Computed values

Sn2BaO3 [C2/c, No. 15], at 2 GPa; DFT-PBEsol; median of the optical transition energies: 4.275 eV
LiNaFr2Se2 [P-4m2, No. 115], +3% uniaxial strain along [100]; HSE06+BSE; median of the optical transition energies: 4.928 eV
IrMgCsCl6 [P312, No. 149]; DFT-r2SCAN; median of the optical transition energies: 9.726 eV
POCl3 [Pmn21, No. 31]; mBJ; median of the optical transition energies: 12.66 eV
GaPbInF6 [P312, No. 149], on the lattice of InCdGaF6; DFT-PBEsol; median of the optical transition energies: 6.433 eV
antiperovskite Sr3GeO [Pnma, No. 62], at 2 GPa; DFT-PBEsol; median of the optical transition energies: 1.734 eV
HfBi2PbO6 [R3, No. 146]; DFT-PBEsol; median of the optical transition energies: 5.517 eV
Mg2Hg2Se3S [Pm]; r2SCAN+rVV10; median of the optical transition energies: 5.029 eV
InNbP2O8 [C2/m], at 9 GPa; EV93; median of the optical transition energies: 4.882 eV
NiCoVSi3 [R3m, No. 160], +2.25% uniaxial strain along [1-100]; DFT-r2SCAN; median of the optical transition energies: 2.564 eV; E_strained − E_unstrained: 5.663 meV per atom; longitudinal stress in uniaxial tension (+) or compression (−): 6.173 GPa
Hg3GeO4 [P1, No. 1]; HLE17; median of the optical transition energies: 5.327 eV
Li4SnSiS6 [P1], +4.5% uniaxial strain along [100]; DFT-r2SCAN; median of the optical transition energies: 6.953 eV; E_strained − E_unstrained: 6.421 meV per atom; longitudinal stress in uniaxial tension (+) or compression (−): 2.370 GPa
Sn2O3H2 [R-3, No. 148]; G0W0+BSE; median of the optical transition energies: 7.098 eV
SrHfPb2O6 [F-43m]; HSE06+BSE; median of the optical transition energies: 6.639 eV
Al4Si3GeO14 [R-3m, No. 166], on the lattice of Sc4Si3GeO14; DFT-r2SCAN; median of the optical transition energies: 11.43 eV
Ta2Bi2PbO9 [I4/mmm, No. 139], on the lattice of BaBi2Ta2O9; DFT-r2SCAN; median of the optical transition energies: 6.506 eV
ZnGeP2 [Aem2]; EV93; median of the optical transition energies: 4.191 eV
sodium hexafluorotantalate [R-3m, No. 166]; HSE06+BSE; median of the optical transition energies: 11.29 eV
WYAs3 [P21/m, No. 11], -1.5% biaxial strain in the (001) plane, other dimensions held; MVS; median of the optical transition energies: 1.385 eV
Ti2CaO5 [P-1, No. 2]; DFT-PBEsol; median of the optical transition energies: 6.217 eV
Al3B3N3SbP2 [P31m, No. 157]; DFT-PBEsol; median of the optical transition energies: 5.173 eV
germanium(IV) fluoride [I-43m, No. 217], at 3 GPa; DFT (LDA); median of the optical transition energies: 12.82 eV
indium tellurate [Cmce, No. 64]; DFT-r2SCAN; median of the optical transition energies: 7.984 eV
Bi2TeO6 [Aea2, No. 41]; DFT-PBEsol; median of the optical transition energies: 6.433 eV
Rb3SF [Pm-3m, No. 221]; G0W0+BSE; median of the optical transition energies: 6.218 eV
AgAlS2 [R3m]; DFT-PBEsol; median of the optical transition energies: 5.550 eV
MgZnGa2Al2O8 [Imm2]; mTASK; median of the optical transition energies: 14.41 eV
Zn8SeTe7 [Pmm2, No. 25], +2.4% shear strain between [100] and [001]; BEEF-vdW; median of the optical transition energies: 4.458 eV
Tl3SeO3F3 [R3m, No. 160]; mBJ; median of the optical transition energies: 7.469 eV
InAgS2O8 [C2/m, No. 12]; DFT-PBEsol; median of the optical transition energies: 10.11 eV
PbLa2I2 [R-3m, No. 166], +1% biaxial strain in the (001) plane; HLE17; median of the optical transition energies: 1.220 eV
Cu2LiNa2FrP2 [C2/m, No. 12], at 3 GPa; DFT-PBEsol; median of the optical transition energies: 2.736 eV